First-principles data

1. near-interface V_O–H defect in the o-Hf$_{0.5}$Zr$_{0.5}$O$_{2}$(100)/a-SiO$_{2}$ stack, in orthorhombic Hf$_{0.5}$Zr$_{0.5}$O$_{2}$, 1.8 Å from interface 2: TASK (remark: one site in one model; the passivant doesn't stay bonded at the defect; its depth differs with its charge; the same calculation in HSE06 missed its lab check) trap level E$_{t}$(+3/+1) referenced to E$_{V}$ of orthorhombic Hf$_{0.5}$Zr$_{0.5}$O$_{2}$ 2.50 eV
2. near-interface V_O–N defect in the o-Hf$_{0.5}$Zr$_{0.5}$O$_{2}$(100)/a-Al$_{2}$O$_{3}$ stack, distance from interface 1 into the amorphous Al$_{2}$O$_{3}$: 0.0 Å: HISS (remark: one site in one model; a metastable level in HSE06; includes a wider rearrangement of the stack; the same calculation in HSE06 missed its lab check) trap level E$_{t}$(+4/+3) referenced to E$_{V}$ of orthorhombic Hf$_{0.5}$Zr$_{0.5}$O$_{2}$ 2.25 eV